Calculated properties

When the etch step (*Ge)(*GeH)(*Si)Si(OH) + H2O(g) + H2O(g) → (*GeH)(*Si)Si(OH)2 + *GeH + H2O(g) (H2O breaking the Si-Ge back bond, with a second H2O as the proton's relay) on Si0.5Ge0.5(100) with coadsorbed OH (on every dimer Si) and H (on every dimer Ge) in an alternating-side pattern along the row (reacting Si initially bonded to O (1.66 Å), Si (2.36 Å), Ge (2.39 Å) and Ge (2.47 Å), breaking the 2.39 Å bond, cell area 1.22 nm²) is calculated with transition-state theory on HSE06-D3(BJ)//r²SCAN+rVV10 (remark: r2SCAN+rVV10 missed its lab check on barriers; a higher saddle may lie on the way; a lower path may exist; one random arrangement of the alloy), the log10 of the rate constant of crossing the barrier in s⁻¹ (from the adsorbed state, 25 °C) is -18.4, the log10 of the rate constant of crossing the barrier in s⁻¹ (from the adsorbed state, 250 °C) is -5.8 and the log10 of the rate constant of crossing the barrier in s⁻¹ (from the adsorbed state, 600 °C) is 0.8.
When the reaction Cl* + H* → HCl(g) (recombinative desorption) at facing atoms of two dimer rows (Si-Cl and Si-H) on clean Si(001)-(2×1) apart from the reaction site (cell cross-section 2.36 nm² parallel to the surface) is calculated with transition-state theory on RPBE//r²SCAN+rVV10 (remark: r2SCAN+rVV10 missed its lab check on barriers; a spin crossing wasn't calculated; a state with two lone dangling bonds may have a lower, spin-polarized form; the products lie above the transition state), the log10 of the rate constant of crossing the barrier in s⁻¹ (400 °C) is -0.3, the log10 of the rate constant of crossing the barrier in s⁻¹ (600 °C) is 2.9, the log10 of the rate constant of crossing the barrier in s⁻¹ (800 °C) is 4.9 and the log10 of the rate constant of crossing the barrier in s⁻¹ (1000 °C) is 6.4.
We ran transition-state theory on HSE06-D3(BJ)//r²SCAN+rVV10 with a ωB97M-V cluster correction on the reaction O-H* + SiMe(OMe)3 → O-SiMe(OMe)2* + MeOH (first ligand exchange) on amorphous SiO2 with 4.1 OH per nm² (1.45 nm² cell) (remark: r2SCAN+rVV10 missed its lab check on barriers; one patch of a glass that a learned potential made) and found that its log10 of the rate constant of crossing the barrier in s⁻¹ (from the adsorbed state, 100 °C) is -5.5, its log10 of the rate constant of crossing the barrier in s⁻¹ (from the adsorbed state, 200 °C) is -1.8, its log10 of the rate constant of crossing the barrier in s⁻¹ (from the adsorbed state, 300 °C) is 0.6 and its log10 of the rate constant of crossing the barrier in s⁻¹ (from the adsorbed state, 400 °C) is 2.3.